DFT results

trigonal Ge3TeSe2 in P3m1, free carriers (electrons) / HSE06+SOC / S at carrier concentration 1e+18 cm⁻³ and T = 600 K -470 uV/K / S at carrier concentration 1e+19 cm⁻³ and T = 600 K -314 uV/K / S at carrier concentration 1e+20 cm⁻³ and T = 600 K -143 uV/K / S at carrier concentration 1e+21 cm⁻³ and T = 600 K -71 uV/K
tetragonal La3Ga4Cl in I4/mcm, free carriers (electrons) / HSE06+SOC / S at carrier concentration 1e+18 cm⁻³ and T = 600 K -3 uV/K / S at carrier concentration 1e+19 cm⁻³ and T = 600 K -3 uV/K / S at carrier concentration 1e+20 cm⁻³ and T = 600 K -3 uV/K / S at carrier concentration 1e+21 cm⁻³ and T = 600 K 4 uV/K
monoclinic Tl2Hg2PdCl8 in C2/m, p-type conduction / HSE06+SOC / S at carrier concentration 1e+18 cm⁻³ and T = 600 K 669 uV/K / S at carrier concentration 1e+19 cm⁻³ and T = 600 K 471 uV/K / S at carrier concentration 1e+20 cm⁻³ and T = 600 K 272 uV/K / S at carrier concentration 1e+21 cm⁻³ and T = 600 K 81 uV/K
orthorhombic germanium monoxide in Pca2_1, p-type conduction / r2SCAN+SOC / S at carrier concentration 1e+18 cm⁻³ and T = 600 K 592 uV/K / S at carrier concentration 1e+19 cm⁻³ and T = 600 K 394 uV/K / S at carrier concentration 1e+20 cm⁻³ and T = 600 K 202 uV/K / S at carrier concentration 1e+21 cm⁻³ and T = 600 K 59 uV/K